Computed values

We ran optB86b-vdW on HgGeS (P3m1, no. 156) and found that its energy of formation is -0.23 eV per atom.
We ran PET-OMat-S (machine-learned potential) on Cd$_{3}$Pt$_{2}$ (P-3m1, no. 164) and found that its shear modulus (Hill average) is 26.38 GPa, its Young's modulus (Hill average) is 72.81 GPa, its elastic constant C11 is 134.3 GPa, its elastic constant C12 is 89.57 GPa, its elastic constant C13 is 69.26 GPa and its elastic constant C33 is 187.2 GPa.
We ran r²SCAN+D3(BJ)-ATM on Mg2SiO4 (P-3m1) and found that its static permittivity is 7.3. In experiments on Mg2SiO4 (forsterite, Pnma), the static permittivity is 6.2 (at 1 MHz).
We ran PBEsol on PoGa$_{2}$Te$_{4}$ (I4/m, no. 87) and found that its lowest optical phonon at the zone centre (negative if imaginary) is 60.79 cm⁻¹.
We ran N12 on Ca2CN2Cl2 (C2/m) and found that its energy of formation is -1.50 eV per atom.
We ran PBEsol on Sn$_{2}$GaMgBa (I-4m2, no. 119) and found that its bulk modulus is 41 GPa.
We ran PBEsol on ScAlN2 (Pmmm) and found that its energy of formation is -1.66 eV per atom.
We ran PBEsol on Cu$_{2}$TlKBr$_{3}$Cl (P1, no. 1) and found that its mean electron mass is 2.75 electron masses.
When AgMgCa (I4mm, no. 107) is calculated with r2SCAN, the mean Fermi velocity is 5.854 10⁵ m/s, the Drude plasma energy (mean over directions) is 5.162 eV, the Drude plasma energy (in the basal plane) is 5.353 eV, the Drude plasma energy (along c) is 4.756 eV, the resistivity times mean free path, ρλ (mean over directions) is 14.92 10⁻¹⁶ Ω m² and the resistivity times mean free path, ρλ (in the basal plane) is 14.46 10⁻¹⁶ Ω m².
When Pb$_{3}$Si$_{5}$ (Cm, no. 8) is calculated with r2SCAN, the energy of formation is 0.32 eV per atom.
When TiYGe (P4/nmm, no. 129) is calculated with PET-OMat-S (machine-learned potential), the energy of formation is -0.72 eV per atom.
When Ga$_{2}$Zn$_{2}$YSr (P-3m1, no. 164) is calculated with PBEsol, the resistivity times mean free path, ρλ (in the basal plane) is 17.39 10⁻¹⁶ Ω m², the resistivity times mean free path, ρλ (along c) is 25.54 10⁻¹⁶ Ω m², the Poisson's ratio (Hill average) is 0.205, the longitudinal speed of sound in a polycrystal is 4.457 km/s, the transverse speed of sound in a polycrystal is 2.715 km/s and the elastic Debye temperature is 320.2 K.